Computed values

1. Al1 Na1 Si1 Te4 (space group I4̄): r2SCAN+rVV10 calculated density 4.25 g/cm3, energy relative to competing phases 22 meV atom⁻¹, cohesive energy 3.30 eV/atom